Simulation summary

Crystal; Space group; Functional; Remark; net magnetization [Bohr magnetons per atom]
(C₄H₈O₂)(Cl₂); C2/m, no. 12; r²SCAN+D4; -; 0.0
KNaNbOF5; Pna21; r2SCAN; -; 0.0
Be₂N₂Zn; Pnma, no. 62; r2SCAN; -; 0.0
AsMoO₉Si₂; Ccce, no. 68; r²SCAN+U; -; 0.0
Na2FePo2; Ibam; r²SCAN+rVV10; -; 0.0
Cl₆CrMn₂; Pnnm, no. 58; r²SCAN+U; -; 0.0
C₂Mn₅Si; Cmcm, no. 63; r2SCAN; -; 1.6
B₂Be; F4̄3m, no. 216; r²SCAN+rVV10; -; 0.0
CrCsO₂; I4̄, no. 82; r2SCAN; -; 0.8
Tb3Nb2B10; P6/mmm; PBE; 4f moments left out; 0.0
KLiMgSe₂; I4̄m2, no. 119; r²SCAN+rVV10; -; 0.0
Ag₂Br₆Os; R3̄, no. 148; r2SCAN; -; 0.0
GdBiSc2O6; Pmn21; r2SCAN; the magnetic order is undecided; 0.7
N₃Na₃W; Pc, no. 7; r2SCAN; -; 0.0
Al₂EuPt; Cmcm, no. 63; r2SCAN; -; 0.0
KMnHO; Cmce; r²SCAN+rVV10; -; 0.0